Calculated properties

Within rev-vdW-DF2, CH3CH2CCH(ads) on CoSi2(110) with Co/Si termination is found to have a shortest bond from adsorbate C to surface Si of 1.88 Å, a shortest bond from adsorbate C to surface Co of 2.07 Å and a longest C-C bond length within the adsorbate of 1.53 Å.